When GaCo₅ in C2/m is calculated with r2SCAN meta-GGA, the shear modulus is 73.4 GPa, the Young's modulus is 195 GPa, the transverse contraction ratio is 0.33, the volumetric mass density is 8.92 g cm⁻³, the inverse volume compressibility is 188 GPa and the universal elastic anisotropy (AU) is 3.5.
We ran r2SCAN+U on V₂NbBa₃O₉ in Cm and found that its shear modulus is 103 GPa, its Young's modulus is 253 GPa, its transverse contraction ratio is 0.23, its volumetric mass density is 6.40 g cm⁻³, its inverse volume compressibility is 157 GPa and its universal elastic anisotropy (AU) is 0.09.
When Hf₂GeN in P6₃/mmc is calculated with r2SCAN meta-GGA, the shear modulus is 88.9 GPa, the Young's modulus is 229 GPa, the transverse contraction ratio is 0.29, the volumetric mass density is 12.1 g cm⁻³, the inverse volume compressibility is 180 GPa and the universal elastic anisotropy (AU) is 0.57.
When Rh₃TaTi₂ in P4/mmm is calculated with r2SCAN meta-GGA, the shear modulus is 68.2 GPa, the Young's modulus is 186 GPa, the transverse contraction ratio is 0.36, the volumetric mass density is 10.8 g cm⁻³, the inverse volume compressibility is 224 GPa and the universal elastic anisotropy (AU) is 0.47.